1. monoclinic GdB₂O₄(OH) (P2₁/c, no. 14): r2SCAN+U, at the ground state's structure estimated depth of Ce³⁺'s 5d level below the conduction band 0.73 eV